Crystal  Symmetry  System  Functional  Remark  Result
polar Pca2₁ phase of Hf₀.₅Zr₀.₅O₂ doped with N on 3.12% of anion sites and compensated by vacancies on 1.56% of O sites  -  (001) film, 0% biaxial strain, Hf₁₆Zr₁₆O₆₁N₂ SQS cell, homogeneous polarization switching via Pbcm with O crossing the cation planes  DFT-PBEsol  the same calculation in r2SCAN+rVV10 missed its lab check; real films switch at far lower fields  E_c,int from the path's maximum slope, forward direction 18.4 MV/cm; intrinsic coercive field from the maximum slope of the switching path, backward 17.7 MV/cm
reaction WH2Cp2(g) + 5 HCHO(g) → W(s) + 5 C2H2(g) + 5 CO(g) + 6 H2(g)  -  -  rev-vdW-DF2  this method missed its lab check, putting depositions too far uphill  ΔE_el for the reaction 12.42 eV; reaction Gibbs energy at 200 °C with all gaseous species at partial pressures of 1 bar 4.14 eV; reaction Gibbs energy at 300 °C with all gaseous species at partial pressures of 1 bar 2.69 eV; reaction Gibbs energy at 400 °C with all gaseous species at partial pressures of 1 bar 1.23 eV
reaction Cu(P(CH3)3)(Cp)* + O* → Cu(cyclo[CCHCHCHCH])(P(CH3)3)* + OH* on Cu(111)  -  -  optB88-vdW//rev-vdW-DF2  this method puts whole depositions too far uphill; an adsorbate's ring lies on the surface, and has nearly left its metal  Δ_rE for separately adsorbed species -0.41 eV
interstitial oxygen in amorphous InGaZnO₄ quenched at 270 K/ps  -  site where the defect resides as a peroxide in charge state 0, first O coordinated by In (2.15 Å), In (2.21 Å), Zn (2.36 Å), second O by Zn (1.99 Å), Zn (2.12 Å)  DD-PBE0  a learned potential made the glass; not checked against measurements, and a related check on crystals missed; a single hole may be bound too weakly; one site in one model; a lower form of another sort isn't counted  effective U of the defect -1.08 eV
O vacancy near the interfaces of HfO₂ over SiO₂ on Si(001)  -  0.1 Å into the amorphous HfO2 from interface 3, the second interface of SiO2 with HfO2, at a site bonded to 2 Hf + 1 Si, Fermi level at the VBM of Si, against O2 molecules  DFT-HSE06  one site in one model; not checked against measurements  ΔE_f, charge state +1 6.43 eV; ΔE_f, charge state 0 5.46 eV
reaction Ru(EtCp)2* → Ru(cyclo[C(CH2CH2)CHCHCHCH])(EtCp)* + H* on Al/Ru-terminated RuAl(110)  -  -  harmonic transition-state theory on RPBE//rev-vdW-DF2  the reactant is unbound in this method, so this means little  200 °C forward rate constant, log10(k/s⁻¹) 2.9; 300 °C forward rate constant, log10(k/s⁻¹) 4.6; 400 °C forward rate constant, log10(k/s⁻¹) 5.7
ordered In₀.₅Al₀.₅P  P-4m2  Sn-on-In substitution (Sn_In)  DD-RSH-CAM  this charge state isn't settled  shortest Sn–P bond length, q = -1 2.55 Å; off-center distance of the Sn dopant, charge state -1 0.93 Å
reaction MoH2Cp2(g) + 6 O3(g) → Mo(s) + 8 CO2(g) + 2 CO(g) + 6 H2(g)  -  -  r2SCAN+rVV10//rev-vdW-DF2  this method missed its lab check, putting depositions too far uphill  ΔE_el for the reaction -43.98 eV; reaction Gibbs energy at 200 °C with all gaseous species at partial pressures of 1 bar -50.36 eV; reaction Gibbs energy at 300 °C with all gaseous species at partial pressures of 1 bar -51.55 eV; reaction Gibbs energy at 400 °C with all gaseous species at partial pressures of 1 bar -52.73 eV